According to the study of a magnetic slab (r²SCAN), cubic perovskite SrCrO3 [Pm-3m] (face: (0 0 1)) has a surface enhancement of the magnetic moment of the most magnetic element of -0.31 μB.